Q: What does r2SCAN+D3(BJ) give for C10H6Ga2F4N4 (C2/m) (+3% uniaxial strain along [001])?
A: The lattice constant a is 10.32 Å, the lattice constant b is 9.308 Å, the lattice constant c is 6.413 Å, the density is 2.155 g/cm³, the mean distance to the nearest neighbour is 1.308 Å and the shortest distance from F to its first shell of neighbours is 1.761 Å.

Q: What does ωB97X give for H2Ca2O3 (P-3m1)?
A: The theoretical smallest direct gap is 10.41 eV and the median energy of the optical transitions is 16.96 eV.

Q: What does DFT-PBEsol give for Ba5As3 (P63/mcm) (+3% biaxial strain in the (0001) plane)?
A: The volume is 37.4 Å³/atom.

Q: What does DFT (LDA) give for ZrNi4Au4 (I4/mmm)?
A: The theoretical band gap is 0.00 eV.

Task: estimate the DFT-PBEsol result for TiIn3Sc3Se8 (R-3m, rhombohedral).
Answer: shear modulus (Hill average) 29.03 GPa, Young's modulus (Hill average) 70.67 GPa, elastic constant C11 87.11 GPa, elastic constant C12 21.91 GPa, elastic constant C13 22.04 GPa and elastic constant C33 70.10 GPa

Task: estimate the DFT-PBEsol result for IrBaK2O5 (Immm, orthorhombic) (at 8 GPa).
Answer: volume 14.3 Å³/atom

Task: estimate the r2SCAN-L result for Ta2ZrSiC4 (R3m, rhombohedral) (remark: doubtful: it includes the strain energy of another functional's geometry).
Answer: energy of formation -0.35 eV/atom

Task: estimate the DFT-PBEsol result for InAl2Fe3Co6 (Immm, orthorhombic) (uniaxially strained by -0.75% along [100]).
Answer: longest distance from In to its first shell of neighbours 2.889 Å and mean transverse strain 0.226 %

Task: estimate the PET-OMat-S (machine-learned potential) result for Mg6W (Fm-3m, cubic).
Answer: bulk modulus 51 GPa

Q: What does DFT-PBEsol give for a nanosheet of Ge2SSe3 (remark: doubtful: the gap is so narrow that the bands may be crossed or inverted)?
A: The theoretical smallest direct gap is 0.240 eV.

Q: What does DFT-HSE06 give for MnSrSeO6 (P312, trigonal)?
A: The theoretical band gap is 3.31 eV.

Q: What does DFT-PBEsol give for Fe2NbZr2 (Immm, orthorhombic) (remark: without LO-TO splitting)?
A: The top optical phonon is 235 cm-1.

Q: What does AM05 give for Cu2Rh7Sr3 (R-3m, rhombohedral) (at 10 GPa)?
A: The density of states within about 0.4 eV of the Fermi level is 1.128 states/eV per atom.

Task: estimate the DFT-HSE06 result for Pd2TeSe3 (Pc, monoclinic) ((010)-plane biaxial strain: +1.5%).
Answer: theoretical band gap 0.00 eV

Q: What does DFT-r2SCAN give for Co2TaSi2 (I4/mmm)?
A: The volume is 12.5 Å³/atom.

Q: What does DFT-HSE06 give for Ni8N (Fm-3m) (+1.5% uniaxial strain along [001]) (remark: doubtful: the run may have ended in a false, metastable or unconverged electronic or spin state)?
A: The net moment is 0.60 μB/atom.